ZnBi2F12 (P-1)
functional: SevenNet-0+D3(BJ) (machine-learned potential)
bulk modulus B_0: 19 GPa

Pt10NiPd (Cm)
functional: MACE-MPA-0 (machine-learned potential)
bulk modulus B_0: 219 GPa

AgAu5O4 (C2/m)
functional: MACE-MPA-0 (machine-learned potential)
bulk modulus B_0: 54 GPa

NbCo3C4 (Pm-3m)
functional: HSE06
bulk modulus B_0: 289 GPa

LaAuPH (P3m1)
functional: PBEsol
bulk modulus B_0: 95 GPa

Fr9Bi2Sb (Immm)
functional: PET-MAD-S 1.6 (machine-learned potential)
remark: doubtful: it relaxed to a cell whose proportions differ from the given one's by over 8%
bulk modulus B_0: 13 GPa

Fr2MgF4 (I4/mmm)
functional: PET-MAD-S 1.6 (machine-learned potential)
bulk modulus B_0: 13 GPa

YPd5Sn (P4/mmm)
functional: HSE06
bulk modulus B_0: 131 GPa

VCu3O6 (Cmc21)
functional: PBEsol
bulk modulus B_0: 50 GPa

InGaAlN3 (Cc)
functional: PBEsol
bulk modulus B_0: 174 GPa

Ti8Ni2CuAg (I4/mmm)
functional: HSE06
bulk modulus B_0: 138 GPa

MoPt5 (Cmmm)
functional: EAM (force field)
bulk modulus B_0: 246 GPa

ordered Ba0.5Sr0.25Ca0.25S (P2/m)
functional: PBEsol
bulk modulus B_0: 51 GPa

ordered YTa0.5Nb0.5N2O (C2)
functional: PBEsol
bulk modulus B_0: 211 GPa

Sc2Mn3Ge (P63/mmc)
functional: PBEsol
bulk modulus B_0: 165 GPa

ordered Hf1.5Ti0.5Ru (Amm2)
functional: MACE-MPA-0 (machine-learned potential)
bulk modulus B_0: 156 GPa

NbRu3Co2Al4 (P4mm)
functional: PBEsol
bulk modulus B_0: 208 GPa

ordered LiGaSTe0.25Se0.75 (P1)
functional: PET-OMat-S (machine-learned potential)
bulk modulus B_0: 38 GPa

TaOsSb (F-43m)
functional: PET-MAD-S 1.6+D3(BJ) (machine-learned potential)
bulk modulus B_0: 194 GPa

Na2TlPO4 (I-42m)
functional: MACE-MPA-0 (machine-learned potential)
bulk modulus B_0: 48 GPa

TaCu2Co3Al3 (Amm2)
functional: MACE-MPA-0 (machine-learned potential)
bulk modulus B_0: 144 GPa

ordered W0.5Mo0.5S0.5Se1.5 (P2/m)
functional: rVV10
bulk modulus B_0: 52 GPa

ordered CsAuI1.75Br1.25 (Cmm2)
functional: PET-MAD-S 1.6 (machine-learned potential)
bulk modulus B_0: 16 GPa

Hf2TiNi (P4/mmm)
functional: PET-OMat-S (machine-learned potential)
bulk modulus B_0: 121 GPa

Ba5As2 (C2/c)
functional: PBEsol
bulk modulus B_0: 20 GPa

CsCuF3 (P4/mbm)
functional: PBEsol
remark: doubtful
bulk modulus B_0: 33 GPa

BaZnS2 (P42/m)
functional: r²SCAN
bulk modulus B_0: 30 GPa

La2Si2O7 (P43212)
functional: SevenNet-0 (machine-learned potential)
bulk modulus B_0: 107 GPa

Al3In3P2As3Sb (Pmm2)
functional: r²SCAN
bulk modulus B_0: 67 GPa

Ni6ZnGa8 (R-3)
functional: MACE-MPA-0 (machine-learned potential)
bulk modulus B_0: 121 GPa

Zn4Se3Te (I-42m)
functional: r²SCAN
bulk modulus B_0: 62 GPa

ordered BaSe0.5Te0.5 (Pmmn)
functional: r²SCAN
bulk modulus B_0: 34 GPa